Simulation summary

According to rSCAN, L12 TaIr₃ (at 2 gigapascals) has a density of states within about 0.2 eV of the Fermi level of 0.312 states/eV per atom and a mean Fermi velocity of 6.672 10⁵ m/s.
According to MACE-MPA-0 (machine-learned potential), Au2Cu2SnSb (space group I4mm) has a volume of 19 Å³ per atom.
At the HSE06 level, YZn₂Al₂ (space group No. 139) shows a density of states within about 0.2 eV of the Fermi level of 0.202 states/eV per atom.
According to PBEsol, Ba2TlSbO6 (space group I4/m) (at 12 GPa) has a computed smallest direct gap of 1.171 eV.